Task: estimate the PBEsol on HSE06 geometries result for an O vacancy with added 2 H (charge +4; 2.4 Å into the amorphous Al2O3 from the interface; nearest its centre are H at 0.7 Å, O at 1.1 Å and Al at 2.0 Å) in a stack of amorphous Al2O3 on an amorphous SiO2 substrate (remark: atoms' shifts narrowly missed their lab check; one small model of the interface; includes a wider rearrangement of the stack; an unsure alignment; atoms move off their sites; the passivant doesn't stay bonded at the defect).
Answer: defect-induced initial-state Al 2p core-level shift for one atom 3.7 Å from the defect center 2.24 eV, defect-induced initial-state Si 2p core-level shift for one atom 3.8 Å from the defect center 2.38 eV, defect-induced initial-state O 1s core-level shift for one atom 3.8 Å from the defect center 1.37 eV, defect-induced initial-state Si 2p core-level shift for one atom 3.9 Å from the defect center 1.67 eV, defect-induced initial-state Al 2p core-level shift for one atom 4.2 Å from the defect center 0.72 eV and defect-induced initial-state O 1s core-level shift for one atom 4.5 Å from the defect center 2.42 eV

Q: What does PBEsol on HSE06 geometries give for an O vacancy with added N (charge +3; spin moment 2 μB; 1.1 Å into the amorphous In3GaZn2O8 from the interface; nearest its centre are N at 0.0 Å, O at 1.2 Å and Al at 1.9 Å) in a stack of amorphous Al2O3 on an amorphous In3GaZn2O8 substrate (remark: atoms' shifts narrowly missed their lab check; one small model of the interface; includes a wider rearrangement of the stack; atoms move off their sites)?
A: The defect-induced initial-state Al 2p core-level shift for one atom 3.5 Å from the defect center is 0.99 eV, the defect-induced initial-state Zn 2p core-level shift for one atom 3.5 Å from the defect center is 0.16 eV and the defect-induced initial-state Al 2p core-level shift for one atom 3.6 Å from the defect center is 1.15 eV.